Computed values

trigonal Pd3Mg2Sb (P-3m1) / DFT (r2SCAN) / a-axis lattice constant 4.534 Å / lattice constant c 11.18 Å / calculated density 8.170 g/cm³ / average distance from each atom to its closest neighbor 2.744 Å / separation of the closest pair of atoms 2.705 Å
orthorhombic W3V2CN4 (Amm2), O_N (site 3 of 4), substituted fraction x = 1/20 / DFT (r2SCAN) / a-axis lattice constant 2.777 Å / cell length b 2.839 Å / lattice constant c 24.43 Å / ⟨d⟩ from the doped site to its 6 NNs 2.162 Å / relative change in volume per atom 0.170 %
pyroxene-type GaBiO3, As_Ga, 25% As-doped / DFT (r2SCAN) / a-axis lattice constant 5.429 Å / cell length b 5.124 Å / lattice constant c 10.71 Å / ⟨d⟩ from the doped site to its 4 NNs 2.102 Å / relative change in volume per atom 5.979 %
Rb2NaCrF6 (Fm-3m), Cs substituting for Rb, 1 in 6 / DFT (r2SCAN) / a-axis lattice constant 8.443 Å / ⟨d⟩ from the doped site to its 12 NNs 3.028 Å / relative change in volume per atom 1.803 %
orthorhombic SnAl2Zr5 (Fmmm), Sc_Zr (14-fold site), substituted fraction x = 1/20 / DFT (r2SCAN) / a-axis lattice constant 10.44 Å / cell length b 10.45 Å / lattice constant c 12.55 Å / ⟨d⟩ from the doped site to its 14 NNs 3.218 Å / relative change in volume per atom 0.141 %
rhombohedral Ga6PtHf (R-3m) / DFT (r2SCAN) / a-axis lattice constant 8.661 Å / lattice constant c 6.762 Å
monoclinic InAl2GaCo3 (C2/m) / DFT (r2SCAN) / a-axis lattice constant 5.796 Å / cell length b 8.274 Å / lattice constant c 4.884 Å / calculated density 7.121 g/cm³ / average distance from each atom to its closest neighbor 2.454 Å / average distance between In and its 6 nearest neighbours 2.527 Å
orthorhombic Cu2MgSiS4 (Pmn21), Pt_Cu, 12.5% Pt-doped / DFT (r2SCAN) / a-axis lattice constant 7.496 Å / cell length b 6.483 Å / lattice constant c 6.189 Å / ⟨d⟩ from the doped site to its 4 NNs 2.493 Å / relative change in volume per atom 0.842 %